| Formula | Space group | Theory | Result |
|---|---|---|---|
| orthorhombic VCo5Ir6 | Immm | r²SCAN | plasma frequency 3.42 eV; v_F,rms 2.72 ×10⁵ m/s; ρ_0λ product 12.6 ×10⁻¹⁶ Ω m²; min. plasma freq. 2.59 eV; largest principal value of ω_p 4.11 eV; ρλ product along the best axis 9.05 ×10⁻¹⁶ Ω m² |
| monoclinic MnPdCu4 | C2/m | r²SCAN | plasma frequency 6.36 eV; v_F,rms 7.84 ×10⁵ m/s; ρ_0λ product 10.2 ×10⁻¹⁶ Ω m²; min. plasma freq. 5.74 eV; largest principal value of ω_p 7.00 eV; ρλ product along the best axis 8.52 ×10⁻¹⁶ Ω m² |
| monoclinic Ba5AlAt5 | C2/m | r2SCAN+rVV10 | plasma frequency 0.55 eV; v_F,rms 1.93 ×10⁵ m/s; ρ_0λ product 335 ×10⁻¹⁶ Ω m²; min. plasma freq. 0.49 eV; largest principal value of ω_p 0.60 eV; ρλ product along the best axis 292 ×10⁻¹⁶ Ω m² |
| tetragonal ZrCoAl5 | P4/mmm | r²SCAN | plasma frequency 4.87 eV; v_F,rms 7.25 ×10⁵ m/s; ρ_0λ product 15.5 ×10⁻¹⁶ Ω m²; min. plasma freq. 3.69 eV; largest principal value of ω_p 5.36 eV; ρλ product along the best axis 13.0 ×10⁻¹⁶ Ω m² |
| orthorhombic FeGeAsO | Pmc21 | r²SCAN | plasma frequency 0.19 eV; v_F,rms 1.15 ×10⁵ m/s; min. plasma freq. 0.16 eV; largest principal value of ω_p 0.21 eV |
| tetragonal Sc2TiNi2 | P4/mbm | r²SCAN | plasma frequency 2.93 eV; v_F,rms 2.33 ×10⁵ m/s; ρ_0λ product 15.0 ×10⁻¹⁶ Ω m² |
| NiZn6 | Cmcm | r²SCAN | plasma frequency 5.80 eV; v_F,rms 8.64 ×10⁵ m/s; ρ_0λ product 13.5 ×10⁻¹⁶ Ω m²; min. plasma freq. 4.43 eV; largest principal value of ω_p 6.61 eV; ρλ product along the best axis 10.2 ×10⁻¹⁶ Ω m² |
| NbVB | I4/mmm | r²SCAN | plasma frequency 4.78 eV; v_F,rms 4.82 ×10⁵ m/s; ρ_0λ product 11.3 ×10⁻¹⁶ Ω m²; min. plasma freq. 3.63 eV; largest principal value of ω_p 5.26 eV; ρλ product along the best axis 9.63 ×10⁻¹⁶ Ω m² |
| orthorhombic YMg2Ir | Pnma | r²SCAN | plasma frequency 2.45 eV; v_F,rms 2.80 ×10⁵ m/s; ρ_0λ product 25.6 ×10⁻¹⁶ Ω m²; min. plasma freq. 2.30 eV; largest principal value of ω_p 2.68 eV; ρλ product along the best axis 21.7 ×10⁻¹⁶ Ω m² |
| YNi2Ga2 | I4/mmm | r²SCAN | plasma frequency 4.80 eV; v_F,rms 5.12 ×10⁵ m/s; ρ_0λ product 11.9 ×10⁻¹⁶ Ω m²; min. plasma freq. 4.79 eV; largest principal value of ω_p 4.80 eV; ρλ product along the best axis 11.4 ×10⁻¹⁶ Ω m² |
| tetragonal Y2Pd3CuAl4 | P-4m2 | r²SCAN | plasma frequency 5.23 eV; v_F,rms 5.50 ×10⁵ m/s; ρ_0λ product 10.6 ×10⁻¹⁶ Ω m²; min. plasma freq. 4.40 eV; largest principal value of ω_p 5.60 eV; ρλ product along the best axis 9.07 ×10⁻¹⁶ Ω m² |
| hexagonal LaTaSi3 | P63/mmc | r²SCAN | plasma frequency 3.23 eV; v_F,rms 3.86 ×10⁵ m/s; ρ_0λ product 21.5 ×10⁻¹⁶ Ω m²; min. plasma freq. 2.89 eV; largest principal value of ω_p 3.82 eV; ρλ product along the best axis 16.8 ×10⁻¹⁶ Ω m² |
| tetragonal Rh4IrIn5 | P4/mmm | r²SCAN | plasma frequency 5.16 eV; v_F,rms 7.62 ×10⁵ m/s; ρ_0λ product 15.3 ×10⁻¹⁶ Ω m²; min. plasma freq. 4.74 eV; largest principal value of ω_p 5.90 eV; ρλ product along the best axis 10.4 ×10⁻¹⁶ Ω m² |
| tetragonal AcZnAl3 | I4mm | r²SCAN | plasma frequency 3.62 eV; v_F,rms 6.68 ×10⁵ m/s; ρ_0λ product 26.5 ×10⁻¹⁶ Ω m²; min. plasma freq. 2.96 eV; largest principal value of ω_p 3.91 eV; ρλ product along the best axis 23.6 ×10⁻¹⁶ Ω m² |
| tetragonal Y2Ni3RhGe4 | P-4m2 | r²SCAN | plasma frequency 3.55 eV; v_F,rms 4.19 ×10⁵ m/s; ρ_0λ product 17.4 ×10⁻¹⁶ Ω m²; min. plasma freq. 2.87 eV; largest principal value of ω_p 3.85 eV; ρλ product along the best axis 14.8 ×10⁻¹⁶ Ω m² |
| orthorhombic YbOs2Al10 | Cmcm | r²SCAN | plasma frequency 2.03 eV; v_F,rms 2.45 ×10⁵ m/s; ρ_0λ product 32.7 ×10⁻¹⁶ Ω m²; min. plasma freq. 1.76 eV; largest principal value of ω_p 2.24 eV; ρλ product along the best axis 27.4 ×10⁻¹⁶ Ω m² |
| monoclinic SrCrN3 | P21/m | r²SCAN | plasma frequency 1.25 eV; v_F,rms 2.54 ×10⁵ m/s; ρ_0λ product 91.1 ×10⁻¹⁶ Ω m²; min. plasma freq. 0.80 eV; largest principal value of ω_p 1.77 eV; ρλ product along the best axis 48.8 ×10⁻¹⁶ Ω m² |
| rhombohedral BaMgPdAu | R3m | r²SCAN | plasma frequency 3.98 eV; v_F,rms 7.42 ×10⁵ m/s; ρ_0λ product 24.2 ×10⁻¹⁶ Ω m²; min. plasma freq. 2.65 eV; largest principal value of ω_p 4.49 eV; ρλ product along the best axis 20.0 ×10⁻¹⁶ Ω m² |
| ScPd7Ge2 | I4/mmm | r²SCAN | plasma frequency 3.96 eV; v_F,rms 5.83 ×10⁵ m/s; ρ_0λ product 19.9 ×10⁻¹⁶ Ω m²; min. plasma freq. 3.80 eV; largest principal value of ω_p 4.04 eV; ρλ product along the best axis 19.5 ×10⁻¹⁶ Ω m² |
| orthorhombic Sc3Co3Zn8 | Immm | r²SCAN | plasma frequency 3.28 eV; v_F,rms 3.54 ×10⁵ m/s; ρ_0λ product 18.4 ×10⁻¹⁶ Ω m²; min. plasma freq. 2.77 eV; largest principal value of ω_p 3.71 eV; ρλ product along the best axis 15.0 ×10⁻¹⁶ Ω m² |
| orthorhombic Sc8Fe2In | Imm2 | r²SCAN | plasma frequency 0.99 eV; v_F,rms 0.97 ×10⁵ m/s; ρ_0λ product 54.1 ×10⁻¹⁶ Ω m²; min. plasma freq. 0.66 eV; largest principal value of ω_p 1.17 eV; ρλ product along the best axis 43.4 ×10⁻¹⁶ Ω m² |
| hexagonal HfZrBiP | P63mc | r²SCAN | plasma frequency 2.42 eV; v_F,rms 4.47 ×10⁵ m/s; ρ_0λ product 41.9 ×10⁻¹⁶ Ω m²; min. plasma freq. 2.29 eV; largest principal value of ω_p 2.48 eV; ρλ product along the best axis 39.5 ×10⁻¹⁶ Ω m² |
| trigonal Ti2N (dititanium nitride) | P-3m1 | r²SCAN | plasma frequency 3.65 eV; v_F,rms 2.91 ×10⁵ m/s; ρ_0λ product 11.7 ×10⁻¹⁶ Ω m²; min. plasma freq. 3.65 eV; largest principal value of ω_p 3.66 eV; ρλ product along the best axis 11.6 ×10⁻¹⁶ Ω m² |
| tetragonal In4SbTe3 | I4/mmm | r2SCAN+rVV10 | plasma frequency 6.13 eV; v_F,rms 11.5 ×10⁵ m/s; ρ_0λ product 15.4 ×10⁻¹⁶ Ω m²; min. plasma freq. 5.73 eV; largest principal value of ω_p 6.33 eV; ρλ product along the best axis 14.4 ×10⁻¹⁶ Ω m² |
| tetragonal Ni15Al4Sn | P4/mmm | r²SCAN | plasma frequency 3.27 eV; v_F,rms 2.92 ×10⁵ m/s; ρ_0λ product 16.5 ×10⁻¹⁶ Ω m²; min. plasma freq. 2.71 eV; largest principal value of ω_p 3.52 eV; ρλ product along the best axis 14.3 ×10⁻¹⁶ Ω m² |
| Co2Ni13 | P-1 | r²SCAN | plasma frequency 6.08 eV; v_F,rms 3.83 ×10⁵ m/s; ρ_0λ product 7.63 ×10⁻¹⁶ Ω m²; min. plasma freq. 6.01 eV; largest principal value of ω_p 6.18 eV; ρλ product along the best axis 7.13 ×10⁻¹⁶ Ω m² |
| orthorhombic La4P3F | Cmmm | r2SCAN+rVV10 | plasma frequency 3.30 eV; v_F,rms 5.18 ×10⁵ m/s; ρ_0λ product 24.8 ×10⁻¹⁶ Ω m²; min. plasma freq. 3.17 eV; largest principal value of ω_p 3.48 eV; ρλ product along the best axis 23.3 ×10⁻¹⁶ Ω m² |
| tetragonal Ti2AuSn | I4/mmm | r²SCAN | plasma frequency 3.45 eV; v_F,rms 5.86 ×10⁵ m/s; ρ_0λ product 24.9 ×10⁻¹⁶ Ω m²; min. plasma freq. 1.37 eV; largest principal value of ω_p 4.11 eV; ρλ product along the best axis 17.8 ×10⁻¹⁶ Ω m² |
| Sr2Cu2Sn | C2/c | r²SCAN | plasma frequency 1.65 eV; v_F,rms 3.83 ×10⁵ m/s; ρ_0λ product 74.6 ×10⁻¹⁶ Ω m²; min. plasma freq. 1.22 eV; largest principal value of ω_p 2.05 eV; ρλ product along the best axis 53.7 ×10⁻¹⁶ Ω m² |
| PtAg4 | C2/m | r²SCAN | plasma frequency 6.87 eV; v_F,rms 9.96 ×10⁵ m/s; ρ_0λ product 10.7 ×10⁻¹⁶ Ω m²; min. plasma freq. 6.38 eV; largest principal value of ω_p 7.51 eV; ρλ product along the best axis 8.25 ×10⁻¹⁶ Ω m² |
| tetragonal Ni2PtAl3 | P4/mmm | r²SCAN | plasma frequency 6.63 eV; v_F,rms 7.60 ×10⁵ m/s; ρ_0λ product 8.72 ×10⁻¹⁶ Ω m²; min. plasma freq. 6.12 eV; largest principal value of ω_p 6.87 eV; ρλ product along the best axis 8.04 ×10⁻¹⁶ Ω m² |
| monoclinic Co4Al13 | C2/m | r²SCAN | plasma frequency 2.24 eV; v_F,rms 2.89 ×10⁵ m/s; ρ_0λ product 31.0 ×10⁻¹⁶ Ω m²; min. plasma freq. 1.91 eV; largest principal value of ω_p 2.62 eV; ρλ product along the best axis 25.6 ×10⁻¹⁶ Ω m² |